Calculated properties

HSE06-D3(BJ)//r2SCAN+rVV10 gives the reaction Hf(MeCp)2Me(OMe) → Hf(MeCp)2(OMe)* + Me* (Hf(MeCp)2Me(OMe) = methoxo(methyl)bis(methylcyclopentadienyl)hafnium) on unpassivated a-HfO$_{2}$ slab without adsorbates (cell footprint 1.19 nm²) (remark: not checked against measurements; one patch of a glass that a learned potential made) an energy change of reaction from isolated reactants to adsorbed products of -3.20 eV.